First-principles data

InGaZnO4, recoiling O atom, layered, Ga/Zn-ordered structure, axes b < a < c, bonded to 3 In and 1 Zn, 182-atom cell at 0 K, kicked along [0.04 1 0.49], 31° from pointing at a bonded neighbour, on a line that passes 1.1 Å from the O atom 2.6 Å ahead, one trajectory after a recoil of 20.6 eV | r²SCAN molecular dynamics (remark: may be off, as a trajectory didn't conserve energy well) | minimum In–In distance reached in the cell: 2.78 Å | In–O distance of closest approach in the simulation cell: 1.48 Å | In–Zn distance of closest approach in the simulation cell: 3.21 Å | minimum O–O distance reached in the cell: 1.66 Å | O–Zn distance of closest approach in the simulation cell: 1.69 Å | minimum Zn–Zn distance reached in the cell: 2.79 Å